* ZrNi5 (P6/mmm, no. 191), double counting: fixed, kelvin: 600, wavelength: 633: r²SCAN+DMFT at 600 K with a fixed double counting paramagnet's gap in DMFT's optics 0.0 eV, reflectance at 633 nm by DMFT 65 %, absorption coefficient at 633 nm by DMFT 81.8 per μm, weight of the conductivity under 0.5 eV by DMFT, as a share of the bands' 85 %, solar absorptance of a metal's flat surface by DMFT 35 %, daylight transmittance of a metal's 10 nm film by DMFT 23 % [experiment: ZrNi5 (AuBe5 type, F-43m): band gap = 0 eV (a metal, no gap)]